According to PET-OMat-S+D3(BJ) (machine-learned potential), C₅H₅BrClN (space group Pca2₁, no. 29) (pressure: 1 GPa) has a lowest zone-centre optic mode frequency (negative when imaginary) of 19.81 cm^-1.